{"formula": "GaCuMg4O6", "sg": "P2/m", "xc": "DFT (PBEsol)", "remark": "doubtful", "directionally averaged hole effective mass (harmonic mean) [m_0]": 2.778}
{"formula": "HfSi3O8", "sg": "C2/m", "case": "keeping the GeSi3O8 lattice", "xc": "DFT (PBEsol)", "directionally averaged hole effective mass (harmonic mean) [m_0]": 1.445}